Simulation summary

Calculations on a CuInP2S6-type monolayer of AgBiP2Se6 in its polar form (the polar form is taken with its dipole pointing up, in an applied vertical field D/ε0, positive upward, atoms held fixed, steps are vacuum above minus below, without the applied field's own drop) with DFT (LDA) (remark: not checked against measurements) yield a potential step at an applied field of 2 V/nm of 1319.0 mV.